First-principles data

Compound & Symmetry & Case & Method & Remark & Result \\
\hline
monoclinic Cd4SiAs4 & P21, monoclinic & no spin & r²SCAN+rVV10 & - & mass per unit volume 5.88 g/cm^3; crystal binding energy relative to isolated atoms 2.62 eV atom⁻¹ \\
tetragonal InGa2AlAs4 & I-42m, tetragonal & donors: 5, acceptors: 5, bias: 0.3 & HSE06 with spin-orbit coupling & - & calculated excess of the smallest direct bandgap over the fundamental bandgap 0.00 eV; m*_DOS,e (n side) 0.14 m₀ \\
monoclinic PbGeTeSe & Cm, monoclinic & - & r²SCAN+rVV10 & - & atomic volume 28.2 Å3/atom \\
orthorhombic CuPdO2 & Pmmm, orthorhombic & temperature: 300 & Boltzmann equation in PET-MAD, on a structure that the potential relaxed and DFT didn't & - & mean LTC at 300 K (phonon Boltzmann equation, machine-learned force field) 39.95 W m⁻¹ K⁻¹; lattice thermal conductivity along the most conductive direction at 300 K from the Boltzmann transport equation with a machine-learned potential 54.76 W m⁻¹ K⁻¹; MLIP-BTE phonon thermal conductivity at 300 K, minimised over all directions 30.82 W m⁻¹ K⁻¹; κ_ph anisotropy ratio (max/min, 300 K, MLFF + BTE) 1.78; orientation-averaged phonon thermal conductivity at 300 K excluding phonon-isotope scattering (BTE with MLIP force constants) 42.44 W m⁻¹ K⁻¹; average phonon linewidth-to-frequency ratio at 300 K from the Boltzmann transport equation with a machine-learned interatomic potential 0.90 % \\
monoclinic BaCaYInTe4 & P2/m, monoclinic & temperature: 300 & Boltzmann equation in r²SCAN & - & lattice thermal conductivity (κ_xx + κ_yy + κ_zz)/3 at 300 K (r2SCAN, BTE) 0.90 W m⁻¹ K⁻¹; lattice thermal conductivity along the least conductive direction at 300 K (BTE, r2SCAN) 0.80 W m⁻¹ K⁻¹; lattice thermal conductivity anisotropy ratio κ_max/κ_min at 300 K (BTE, r2SCAN) 1.24; mean relative phonon linewidth at 300 K (r2SCAN) 4.9 %; relative coherence contribution to the lattice thermal conductivity at 300 K (BTE, r2SCAN) 15.49 % \\
CdZnHfS4 & Imma & - & r²SCANh & - & formation energy -1.23 eV atom⁻¹ \\
DyMg2Rh3 & I4/mmm & - & r²SCAN & 4f levels left out & calculated band gap 0.00 eV \\
Cu2Pt4SiB2S10 & P2221 & (121) surface & r²SCAN & may be polar & surface energy γ 0.78 J m⁻² \\
tetragonal LiBe4 & I4/m, tetragonal & - & r²SCAN & - & net magnetization 0.00 μB per atom \\
orthorhombic LaNb2B6 & Immm, orthorhombic & - & phonons alone in r²SCAN, at 300 K & - & electronic mean free path ℓ at T = 300 K calculated with r²SCAN 6.3 nm \\
rhombohedral PbPt4Rh3O8 & R-3m, rhombohedral & - & r²SCAN & - & shear modulus μ 51 GPa; Young's modulus 139 GPa \\
rhombohedral Al2WCN2 & R3m, rhombohedral & - & r²SCAN & - & width of the transparency window above the lowest plasmon 0.00 eV; width of the photon-energy range with indefinite permittivity 1.41 eV; chroma C* 37; L* 64; redness (a*) 20; color coordinate b* 30 \\